Simulation summary

[r²SCAN with semicore states] low-density non-crystalline InGaZnO4 (mass density 5.53 g/cm³), O atom (bonded to 1 In, 1 Ga and 1 Zn at 1.79 to 2.14 Å), sample 8, generated by quenching, no defect introduced (remark: such values missed their lab check; a learned potential made the glass): ¹⁷O quadrupolar coupling constant C_Q = 5.41 MHz
[r2SCAN] amorphous In-Ga-Zn oxide (In:Ga:Zn = 1:1:2), O atom (of a hydroxyl; neighbours Ga at 1.95 Å (which has 4 O), Zn at 2.01 Å (4 O), In at 2.35 Å (5 O); H at 0.981 Å; 0.98 Å from the defect) at interstitial H (charge +1; as a hydroxyl; nearest metals Ga at 2.5 Å, Zn at 2.6 Å, Zn at 2.6 Å, Ga at 2.7 Å and In at 2.7 Å) (remark: such values missed their lab check; a learned potential made the glass): ¹⁷O quadrupolar coupling constant C_Q = -5.67 MHz, quadrupolar asymmetry parameter ηQ = 0.36